## OsThH6 (R-3m), at 2 gigapascals
DFT-r2SCAN results
computed lowest direct band-gap energy E_dir: 2.906 eV

## Al2Ga2P2AsSb (Pmm2)
HISS results
computed lowest direct band-gap energy E_dir: 1.577 eV

## YGaAl3N5 (Imm2), on the lattice of InGaAl3N5
DFT-HSE06 results
computed lowest direct band-gap energy E_dir: 3.288 eV

## Cd3BeSe4 (I-42m)
evGW0@PBEsol results
computed lowest direct band-gap energy E_dir: 1.896 eV

## rutile SnO2, (100) in-plane biaxial strain of +1%
DFT-HSE06 results
computed lowest direct band-gap energy E_dir: 2.677 eV
lab value: unstrained SnO2 (rutile, P42/mnm): band gap 3.5 eV

## HgSnS2 (P3m1), under uniaxial strain of +1.5% in the [11-20] direction, other dimensions fixed
B3LYP results
computed lowest direct band-gap energy E_dir: 1.838 eV

## BaCaTe2 (P4/mmm)
HISS results
computed lowest direct band-gap energy E_dir: 2.579 eV

## Cd6Se4TeS (Cm), on the lattice of Hg6Se4TeS
DFT-HSE06 results
computed lowest direct band-gap energy E_dir: 1.164 eV